[PBEsol] WV₂C₂ in R-3m: lowest optical phonon at the zone centre (negative if imaginary) = 174.2 cm⁻¹
[PET-OMat-S (machine-learned potential)] CoPdGe₂Si₂ in R-3m: elastic constant C44 = 45.62 GPa, Poisson's ratio (Hill average) = 0.349, longitudinal speed of sound in a polycrystal = 5.126 km/s, transverse speed of sound in a polycrystal = 2.470 km/s, elastic Debye temperature = 330.8 K
[PET-OMAD-S (machine-learned potential)] SrMg₂InGe in I4mm: shear modulus (Hill average) = 26.97 GPa, Young's modulus (Hill average) = 66.45 GPa, elastic constant C11 = 65.62 GPa, elastic constant C12 = 25.50 GPa, elastic constant C13 = 27.66 GPa, elastic constant C33 = 81.32 GPa
[SG4] Zr₂P₂O in C2/m, under biaxial strain of -3% in the (100) plane: density of states within about 0.2 eV of the Fermi level = 0.195 states/eV per atom, energy relative to the unstrained cell = 25.72 meV/atom, mean in-plane stress, positive in tension = -7.880 GPa